{"compound": "the reaction Me-amd* → CH3NC(CH3)NCH2* + H* on Ru(10-11)", "system": "Me-amd: N,N'-dimethylacetamidinate", "method": "RPBE//rev-vdW-DF2", "remark": "not checked against measurements", "reaction energy (each species adsorbed separately) [eV]": -0.38}